PBE0-D3(BJ)//ωB97X-D3(BJ) gives the gas-phase reaction SiFI3 + HI → SiI4 + HF (remark: the same calculation in ωB97M-V missed its lab check on activation energies) a H(TS) − H(separated reactants) at 298 K on the singlet (S = 0) surface of 167.1 kJ/mol. ωB97M-V//ωB97X-D3(BJ) gives the gas-phase ligand exchange Sb(N(CH3)2)3 + SiH2Cl2 → Sb(N(CH3)2)2Cl + SiH2ClN(CH3)2 (remark: not checked against measurements; part of the path wasn't followed, so the barrier may be higher; a lower saddle may exist) a H(TS) − H(separated reactants) at 298 K on the singlet (S = 0) surface of 6.0 kJ/mol.